| crystal | space group | system | theory | remark | substitution energy [eV] |
|---|---|---|---|---|---|
| SnGe5SeTe5 | Pm | substitutional Ga on the Sn site (Ga_Sn), site fraction 1/4 | DFT-LDA | doubtful: it includes the strain energy of another functional's geometry | 0.02 |
| LiMn3S4F2 | P-3m1 | substitutional Se on the S site (Se_S) (3-fold site), site fraction 1/12 | DFT (PBEsol) | doubtful: it includes the strain energy of another functional's geometry | 0.31 |
| Mg2YPd | Cmcm | substitutional Pt on the Pd site (Pt_Pd), site fraction 1/6 | BEEF-vdW | - | -0.73 |
| TiPdGe | P31m | substitutional Si on the Pd site (Si_Pd), site fraction 1/9 | HSE06 hybrid DFT | - | 2.02 |
| Ni4Cu3Zn | I4/mmm | Ga substituting for Zn, 1 in 4 | r²SCAN+SOC | - | -0.85 |
| NaInGe2O6 | C2/c | S substituting for O (2-fold site), 1 in 24 | PBEsol+D3(BJ) | doubtful: it includes the strain energy of another functional's geometry | 2.59 |
| BaAg2SiSe2Te2 | Fmm2 | substitutional Br on the Se site (Br_Se), site fraction 1/8 | HSE06 hybrid DFT | doubtful | 1.14 |
| D019 WCo3 | P63/mmc | substitutional Al on the W site (Al_W), site fraction 1/6 | DFT (PBEsol) | - | -0.23 |
| In4Al4P5Sb3 | Pm | Si substituting for P (site 4 of 5), 1 in 10 | DFT-LDA | doubtful: it includes the strain energy of another functional's geometry | 1.27 |
| hexagonal LaBr3 | - | substitutional Cl on the Br site (Cl_Br), site fraction 1/18 | HSE06 hybrid DFT | doubtful: it includes the strain energy of another functional's geometry | -0.41 |
| NbNi7 | P-6m2 | Al substituting for Ni (site 3 of 3), 1 in 21 | DFT (PBEsol) | - | -0.95 |
| CdHg3Te4 | P-4m2 | In substituting for Hg (site 2 of 2), 1 in 12 | DFT (PBEsol) | - | 0.13 |